First-principles data

LaRuIn4, (001) slab, thickness ≈ 15 Å, indices referred to the ordered cell, Ga substituted for the outermost In by HSE -> theoretical band gap 0.0 eV
Sc4RhGa3 (P4/mmm, No. 123), (110) slab, t_film = 7.0 Å by HSE -> theoretical band gap 0.0 eV
Be3HgTe4 (P-43m, No. 215) by GGA-PBEsol -> theoretical band gap 1.0 eV
LuCuSi (P63/mmc), (11-20) surface, 6.1 Å film by HSE -> theoretical band gap 0.0 eV